Calculated properties

1. interstitial In near the interface of amorphous HfO2 on amorphous InGaZn4O7, 1.6 Å into the amorphous InGaZn4O7 from interface 1, bonded to 5 O at charge +3: TASK (remark: one site in one model; shallow levels aren't counted; includes a wider rearrangement of the stack) stable charge across the gap of amorphous InGaZn4O7 3 e